Within PET-OMat-S (machine-learned potential), Sr2ErPt4Si3 [P-4m2, No. 115] (remark: without LO-TO splitting) is found to have a highest optical phonon frequency at Γ of 322 cm^-1.
Fe3Co2Ni [P-3m1, No. 164] was studied in EAM (force field) (remark: without LO-TO splitting), where its highest optical phonon frequency at Γ equals 286 cm^-1.
Sr2CuO2I [R-3m, No. 166] was studied in SevenNet-l3i5 (machine-learned potential) (remark: without LO-TO splitting), where its highest optical phonon frequency at Γ equals 608 cm^-1.
Within r2SCAN, 4H-GeC [P63mc] (remark: without LO-TO splitting) is found to have a highest optical phonon frequency at Γ of 785 cm^-1.
Within MACE-MPA-0+D3(BJ) (machine-learned potential), AsSeI [C2/m, No. 12] (remark: without LO-TO splitting) is found to have a highest optical phonon frequency at Γ of 253 cm^-1.
Within EAM (force field), Ti4AgAl5 [P4/mmm, No. 123] (remark: without LO-TO splitting) is found to have a highest optical phonon frequency at Γ of 285 cm^-1.
Within SevenNet-0 (machine-learned potential), Li2ZnSiTe4 [P1] (remark: without LO-TO splitting) is found to have a highest optical phonon frequency at Γ of 344 cm^-1.
Ru4Zn3Sn [I4/mmm, No. 139] was studied in SevenNet-0 (machine-learned potential) (remark: without LO-TO splitting), where its highest optical phonon frequency at Γ equals 205 cm^-1.
Nb3W5 [Im-3m] was studied in HSE06 (remark: without LO-TO splitting), where its highest optical phonon frequency at Γ equals 266 cm^-1.
Hf3Ga3Al2 [Pmmm] was studied in HSE06 (remark: without LO-TO splitting), where its highest optical phonon frequency at Γ equals 305 cm^-1.
Within PET-OMat-S (machine-learned potential), Ba2NiGe2O7 [P-421m, No. 113] (remark: without LO-TO splitting) is found to have a highest optical phonon frequency at Γ of 770 cm^-1.
Within MACE-MPA-0 (machine-learned potential), HfPdNiGa [F-43m, No. 216] (remark: without LO-TO splitting) is found to have a highest optical phonon frequency at Γ of 167 cm^-1.